Calculated properties

CsCuCrCl6 (C2) / HSE06 hybrid DFT / largest magnitude of the magnetisation integrated over one Cr-centred atomic sphere 2.73 Bohr magnetons / largest magnitude of the magnetisation integrated over one Cu-centred atomic sphere 0.68 Bohr magnetons
Ce1 Na3 Sc3 Se8 (R-3m) / r2SCAN+rVV10 / valence-band separation Ev1 − Ev2 0.00 eV
Ba1 Cu1 Rh1 Zn1 (R3m) / r2SCAN meta-GGA / absorption cross section per unit volume of a small sphere in water from 400 to 700 nm 22 μm²/μm³ / absorption cross section per unit volume of a small sphere in water from 700 to 1350 nm 6.2 μm²/μm³
Hf3 Pb2 S8 (C2/m) / r2SCAN+rVV10 / lead 6s occupation number per atom 1.9 / occupied Pb 6s band center relative to the valence band maximum -6.81 eV / lead 6p occupation number per atom 1.4 / hafnium 5d occupation number per atom 2.6 / sulfur 3p occupation number per atom 4.7 / occupied S 3p band center relative to the valence band maximum -2.46 eV
Ba2ScTaS6 (P21/c) / r2SCAN meta-GGA / me* at 3° from the ab-plane normal 0.30 m_e / conduction-band effective mass along b 0.48 m_e / electron mass 3° off the a-axis 0.50 m_e
C4H2O4Pb (P21/c) / r2SCAN+rVV10 / in-plane effective electron mass m*e,∥ 2.1 m_e / m*_DOS (electrons) 3.1 m_e / NC (300 K) 1.4e+20 per cm³ / CB1–CB2 separation 0.26 eV / effective mass of holes 5.4 m_e / effective hole mass in the layer plane 7.5 m_e
ZnMnCl4 (P2/m) / r2SCAN+U+rVV10 / zinc 3d occupation number per atom 10 / occupied Zn 3d band center relative to the valence band maximum -5.72 eV / manganese 3d occupation number per atom 5.2 / occupied Mn 3d band center relative to the valence band maximum -2.73 eV / chlorine 3p occupation number per atom 5.6 / occupied Cl 3p band center relative to the valence band maximum -2.54 eV
Ga2 Pd1 Sr3 (Pnma) / r2SCAN meta-GGA / Sr 4d PDOS at EF (states/eV/Sr atom) 0.54 / Pd 4d PDOS at EF (states/eV/Pd atom) 0.24 / Ga 4s PDOS at EF (states/eV/Ga atom) 0.022 / Ga 4p PDOS at EF (states/eV/Ga atom) 1.25
In1 Pt1 Rh1 Sc1 (I-4m2) / r2SCAN meta-GGA / volume per atom 17 A^3/atom
WPt6Ag (P4/mmm) / r2SCAN meta-GGA / incompressibility 251 GPa
Al1 Mg5 (P1) / r2SCAN meta-GGA / single-crystal elastic constant C45 -0.6 GPa / single-crystal elastic constant C46 -0.5 GPa / single-crystal elastic constant C56 -0.2 GPa
Ga1 Sc3 (Immm) / r2SCAN meta-GGA / formation energy from the elements -0.4 eV/atom
Fe2 O14 P4 Ra1 (P-1) / r2SCAN+U / average spin moment ms per Fe site including the moments it induces 5 Bohr magnetons
Ag3Au12Sb (P4/mmm) / r2SCAN meta-GGA / absorption cross section per unit volume of a small sphere in water from 400 to 700 nm 25 μm²/μm³ / absorption cross section per unit volume of a small sphere in water from 700 to 1350 nm 2.2 μm²/μm³
As1 F1 O1 (Pna21) / r2SCAN+rVV10 / electron effective mass m* 1.50 m_e
Ge1 Ni1 O6 Te1 (P-31c) / r2SCAN+U / nickel 3d occupation number per atom 8.2 / occupied Ni 3d band center relative to the valence band maximum -2.44 eV / germanium 4s occupation number per atom 0.6 / occupied Ge 4s band center relative to the valence band maximum -7.80 eV / germanium 4p occupation number per atom 0.9 / occupied Ge 4p band center relative to the valence band maximum -4.77 eV
La2MnZnC (P4/mmm) / r2SCAN meta-GGA / La 5d PDOS at EF (states/eV/La atom) 1.00 / La 4f PDOS at EF (states/eV/La atom) 0.11 / Mn 3d PDOS at EF (states/eV/Mn atom) 0.52 / Zn 3d PDOS at EF (states/eV/Zn atom) 0.016 / C 2p PDOS at EF (states/eV/C atom) 0.19
AgIn2Sn (P-3m1) / r2SCAN meta-GGA / formation energy from the elements 0.0 eV/atom
Al (P-62m) / r2SCAN meta-GGA / imaginary part of the dielectric constant due to interband transitions at 3 eV 4.6 / imaginary part of the dielectric constant due to interband transitions at 5 eV 0.92
Bi1 O6 Rh1 Sr2 (C2/m) / r2SCAN meta-GGA / mean Bader charge on strontium atoms 1.63 e / mean Bader charge on bismuth atoms 2.41 e / mean Bader charge on rhodium atoms 1.47 e / mean Bader charge on oxygen atoms -1.19 e
Cs1 Cu1 Pu1 S3 (Cmcm) / HSE06 hybrid DFT / calculated lowest direct bandgap 1.56 eV
Y8AsP3S4 (R-3m) / r2SCAN meta-GGA / absorption cross section per unit volume of a small sphere in water from 400 to 700 nm 8.5 μm²/μm³ / absorption cross section per unit volume of a small sphere in water from 700 to 1350 nm 32 μm²/μm³
Al4 Au1 Ca1 (Cmcm) / r2SCAN meta-GGA / single-crystal elastic constant C11 145 GPa / single-crystal elastic constant C12 37.7 GPa / single-crystal elastic constant C13 62.9 GPa / single-crystal elastic constant C22 186 GPa / single-crystal elastic constant C23 40.8 GPa / single-crystal elastic constant C33 115 GPa
Hf2 Pd1 Si2 (Immm) / r2SCAN meta-GGA / reflectance at 450 nm 43 % / reflectance at 550 nm 45 % / reflectance at 633 nm 49 % / reflectance at 650 nm 50 %